DFT results

Compound, Case, Theory, Remark, Hf 4f7/2 core-level shift with respect to the substrate line [eV], ΔBE_initial(Hf 4f7/2) vs. substrate peak [eV], Final-state (screening) contribution to the Hf 4f7/2 binding energy shift from the substrate line [eV]
pristine (-111) facet of m-HfO2, "surface Hf atom (bonded to 6 O, and to F of the adsorbate; 1.2 Å below the adsorbate-free surface's top heavy atom) beside intact adsorbed SF6, surface coverage 0.76 nm⁻²", r²SCAN ΔSCF on r²SCAN+rVV10 geometries, "its lab check passed, but had no case like this; less sure for a transition metal in a compound", 0.28, 0.20, 0.08